First-principles data

r2SCAN molecular dynamics gives one impact of a neutral 4 eV Xe atom on clean Pt(111) surface (45° off-normal incidence, aimed along a line 1.72 Å from one top-layer Pt atom and 1.99 Å from another, substrate temperature 0 K, depths relative to the highest substrate atom, negative above it) (remark: one trajectory, not a mean) a kinetic energy of the impinging particle at a simulation time of 172.7 fs of 2.32 eV, a kinetic energy of the impinging particle at a simulation time of 244.7 fs of 2.79 eV, a kinetic energy of the impinging particle at a simulation time of 304.7 fs of 2.83 eV, a kinetic energy of the impinging particle at a simulation time of 364.7 fs of 2.78 eV and a kinetic energy of the impinging particle at a simulation time of 424.7 fs of 2.74 eV.

r2SCAN molecular dynamics gives one impact of a neutral 5 eV Cl atom on clean W(110) surface (launched straight down at a 0 K slab, toward a spot 0.1 Å from the highest W atom, on a line 0.10 Å from a top W and 1.48 Å from another W 2.1 Å below the top, depths counted down from the highest host atom, negative values lying above it) (remark: one trajectory, not a mean) a kinetic energy of the impinging particle at a simulation time of 1.3 fs of 6.62 eV, a kinetic energy of the impinging particle at a simulation time of 11.5 fs of 7.65 eV, a kinetic energy of the impinging particle at a simulation time of 21 fs of 8.31 eV, a kinetic energy of the impinging particle at a simulation time of 33.6 fs of 0.09 eV, a kinetic energy of the impinging particle at a simulation time of 37.1 fs of 1.26 eV and a kinetic energy of the impinging particle at a simulation time of 50.1 fs of 5.33 eV.

r2SCAN molecular dynamics predicts that one impact of a neutral 35 eV Ar atom on p(2×2)-reconstructed clean Si(100) with buckled dimers (θ = 0° from the surface normal, impact parameter b = 1.79 Å (Si, top layer) and 0.84 Å (Si, depth 1.4 Å), T_slab = 0 K, depth = 0 at the topmost host atom, negative above) (remark: one trajectory, not a mean) has a kinetic energy of the impinging particle at a simulation time of 1 fs of 34.99 eV, a kinetic energy of the impinging particle at a simulation time of 6 fs of 34.89 eV, a kinetic energy of the impinging particle at a simulation time of 11 fs of 34.43 eV, a kinetic energy of the impinging particle at a simulation time of 16.1 fs of 33.04 eV, a kinetic energy of the impinging particle at a simulation time of 21.3 fs of 29.99 eV and a kinetic energy of the impinging particle at a simulation time of 26.9 fs of 25.05 eV.